HSE gives C on O's site next to S on O's site in beta-Ga2O3 (C2/m) a metastable (+3/+2) triple donor level above the valence band of 1.62 eV, a metastable (+3/+2) triple donor level below the conduction band of 2.56 eV, a metastable (+2/+1) double donor level above the valence band of 2.21 eV, a metastable (+2/+1) double donor level below the conduction band of 1.98 eV, a metastable (+1/0) donor level above the valence band of 1.61 eV and a metastable (+1/0) donor level below the conduction band of 2.57 eV.
HSE predicts that a defect pair of a Ta-on-Hf substitution and a Sn-on-Hf substitution (Ta_Hf–Sn_Hf) in monoclinic HfO2 has a metastable (+1/0) donor level above the valence band of 4.54 eV, a metastable (+1/0) donor level below the conduction band of 1.15 eV, a metastable (0/-1) acceptor level above the valence band of 4.03 eV and a metastable (0/-1) acceptor level below the conduction band of 1.65 eV.
HSE gives a defect pair of F in an interstitial position and F in an interstitial position (F_i–F_i) in alpha-quartz SiO2 (No. 154) (remark: the host may rearrange around F_i–F_i(0)) a metastable (0/-1) acceptor level above the valence band of 3.66 eV and a metastable (0/-1) acceptor level below the conduction band of 4.12 eV.
r²SCAN predicts that a defect pair of a vacancy on the Hf sublattice and a W-on-Hf substitution (V_Hf–W_Hf) in ordered Hf0.5Zr0.5O2 (No. 7) (compositionally ordered alloy) (remark: the host may rearrange around W_Hf–v_Hf(+1); W_Hf–v_Hf can rearrange into a lower defect; a level of W_Hf–v_Hf may be missing) has a metastable (+1/0) donor level above the valence band of 0.87 eV.
r²SCAN gives a defect pair of a C-on-O substitution and a C-on-O substitution (C_O–C_O) in sapphire (Al2O3) (remark: C_O–C_O(-4) may not be converged; a level of C_O–C_O may be missing) a metastable (-3/-4) transition level above the valence band of 5.27 eV.